DFT results

The (010) surface of IrPtGeSi (P21/m) (7.3 Å film) was studied in GGA-PBE, where its density of states within about 0.2 eV of the Fermi energy equals 0.482 states/eV per atom.
RuRhCo2 (P4/mmm) was studied in GGA-PBE, where its density of states within about 0.2 eV of the Fermi energy equals 1.308 states/eV per atom, its Fermi-surface average of v_F equals 3.309 10⁵ m/s, its spin polarisation of the electronic states near the Fermi level equals -21.29 %, its largest single-site spin moment (m_max) equals 1.135 Bohr magnetons, its shear modulus (VRH average) equals 133.2 GPa and its E_VRH equals 336.3 GPa.
Within BLYP, the (100) surface of epsilon-Au₃In (film 9.4 angstroms in thickness) is found to have a density of states within about 0.2 eV of the Fermi energy of 0.418 states/eV per atom.
The (100) surface of orthorhombic TiPd₂Ag (No. 59) (film 9.2 angstroms in thickness) was studied in optB88-vdW, where its density of states within about 0.2 eV of the Fermi energy equals 0.679 states/eV per atom.
The (010) surface of orthorhombic Si₂C (disilicon carbide) (No. 20) (film 7.3 angstroms in thickness) was studied in GGA-PBE (remark: doubtful: the cells may differ in a second way, such as a distortion that only some of them made, so their differences needn't come from the stated change), where its density of states within about 0.2 eV of the Fermi energy equals 0.226 states/eV per atom.
The (001) surface of monoclinic CoFe (No. 13) (film 8.0 angstroms in thickness) was studied in GGA-PBE, where its density of states within about 0.2 eV of the Fermi energy equals 0.920 states/eV per atom, its spin polarisation of the electronic states near the Fermi level equals -62.22 % and its largest single-site spin moment (m_max) equals 2.964 Bohr magnetons.
The (111) surface of cubic Pt₃Au (No. 221) (film 6.9 angstroms in thickness) was studied in GGA-PBE (remark: doubtful), where its density of states within about 0.2 eV of the Fermi energy equals 1.361 states/eV per atom.
Within GGA-PBEsol, the (101̄0) surface of hexagonal Pd₂Ge (film 5.8 angstroms in thickness) is found to have a density of states within about 0.2 eV of the Fermi energy of 0.337 states/eV per atom.
Within GGA-PBE, a (0001) film of Fe3Co2 (about 8 Å thick ({111} on the underlying cubic axes), with Pt for the outermost Co) is found to have a density of states within about 0.2 eV of the Fermi energy of 0.855 states/eV per atom, a spin polarisation of the electronic states near the Fermi level of -63.17 % and a largest single-site spin moment (m_max) of 2.873 Bohr magnetons.
The (010) surface of orthorhombic WMo₃ (No. 65) (film 6.7 angstroms in thickness) was studied in PW91 (remark: doubtful), where its density of states within about 0.2 eV of the Fermi energy equals 1.145 states/eV per atom.
Within GGA-PBE, Li3InGa (R3m) is found to have a density of states within about 0.2 eV of the Fermi energy of 0.209 states/eV per atom, a shear modulus (VRH average) of 25.84 GPa, an E_VRH of 62.06 GPa, an elastic stiffness constant C11 of 84.96 GPa, an elastic stiffness constant C12 of 13.74 GPa and an elastic stiffness constant C13 of 7.69 GPa.
Within r2SCAN meta-GGA, the (110) surface of fluorite-type lanthanum dihydride (No. 225) (film 7.9 angstroms in thickness) is found to have a density of states within about 0.2 eV of the Fermi energy of 0.280 states/eV per atom.
Within DFT-LDA, the (001) surface of cubic Al (aluminum) (No. 225) (film 16.1 angstroms in thickness) (remark: doubtful) is found to have a density of states within about 0.2 eV of the Fermi energy of 0.482 states/eV per atom.
Within GGA-PBE, the (112̄0) surface of rhombohedral TiCrC₂ (No. 166) (film 8.8 angstroms in thickness) (remark: doubtful) is found to have a density of states within about 0.2 eV of the Fermi energy of 0.457 states/eV per atom.
The (010) surface of Mo2C (Pbcn) (9.1 Å film) was studied in GGA-PBE, where its density of states within about 0.2 eV of the Fermi energy equals 0.718 states/eV per atom.
Within r2SCAN meta-GGA, a two-dimensional structure of trigonal ZrTe₂ (zirconium ditelluride) (No. 164) (thickness 1 layer) is found to have a density of states within about 0.2 eV of the Fermi energy of 0.282 states/eV per atom.
The (110) surface of tetragonal TeSe (No. 123) (film 11.6 angstroms in thickness) was studied in GGA-PBEsol, where its density of states within about 0.2 eV of the Fermi energy equals 0.515 states/eV per atom.
The (001) surface of MnP (Pnma) (5.8 Å film) was studied in GGA-PBE (remark: doubtful), where its density of states within about 0.2 eV of the Fermi energy equals 1.305 states/eV per atom.
A two-dimensional structure of 3R-niobium disulfide (No. 160) (3 ML) was studied in r2SCAN+rVV10, where its density of states within about 0.2 eV of the Fermi energy equals 0.907 states/eV per atom.
The (112̄0) surface of rhombohedral Si₂CGe (No. 160) (film 10.0 angstroms in thickness) was studied in r2SCAN meta-GGA, where its density of states within about 0.2 eV of the Fermi energy equals 0.264 states/eV per atom.
A two-dimensional structure of 1T-tantalum disulfide (thickness 1 layer) was studied in optB88-vdW, where its density of states within about 0.2 eV of the Fermi energy equals 0.515 states/eV per atom.
Within PBE+D3(BJ), a sheet of CoNiO4 (P2/m) (2 layers) is found to have a density of states within about 0.2 eV of the Fermi energy of 0.447 states/eV per atom, a spin polarisation of the electronic states near the Fermi level of -87.03 % and a largest single-site spin moment (m_max) of 0.720 Bohr magnetons.
Within r2SCAN meta-GGA, the (100) surface of tetragonal Ni₂B (dinickel boride) (No. 140) (film 5.0 angstroms in thickness) is found to have a density of states within about 0.2 eV of the Fermi energy of 0.594 states/eV per atom.
A thin film exposing the (001) face of Sr₂CuO₄ (thickness t ≈ 12 Å (ordered-cell indices), Pb substitution at the outermost Sr sites) was studied in WC (remark: doubtful), where its density of states within about 0.2 eV of the Fermi energy equals 0.328 states/eV per atom.